With r2SCAN+U, we obtain for BaMnF5 in P2_12_12_1 a m(Mn) of 3.27 μB.
Calculations on Sr2VCl6 in P2_1/c with r2SCAN+U+rVV10 yield a m(V) of 2.46 μB.
Calculations on V6MnNi in Pm-3 with r2SCAN meta-GGA yield a m(V) of 0.27 μB, a m(Mn) of -2.17 μB and a m(Ni) of 0.13 μB.
Calculations on BiCmTe3 in R3m with r2SCAN+rVV10 yield a site-projected magnetic moment of curium of 6.83 μB.
With r2SCAN+rVV10, we obtain for KNpPuCl6 in P-31c a m(Np) of 3.83 μB and a m(Pu) of 5.26 μB.
Calculations on SrCa2Ga in Pnma with r2SCAN meta-GGA yield a m(Sr) of 0.10 μB, a m(Ca) of 0.08 μB and a m(Ga) of -0.06 μB.
With r2SCAN meta-GGA, we obtain for NiPd5Au2 in Pbam a m(Ni) of 1.25 μB.
With r2SCAN+U+rVV10, we obtain for Cs2CuMnI6 in I4/mmm a m(Cu) of -0.28 μB and a m(Mn) of 4.45 μB.
With r2SCAN meta-GGA, we obtain for RbCaRu2O8 in P-3m1 a m(Ru) of 0.58 μB.
With r2SCAN meta-GGA, we obtain for UCuSb2 in P2_1/m a m(U) of 2.56 μB.
With r2SCAN meta-GGA, we obtain for Co3Ir in Cmmm a m(Ir) of 0.74 μB.
Calculations on Zn2NiTa2O8 in C2/c with r2SCAN+U yield a m(Ni) of 1.72 μB.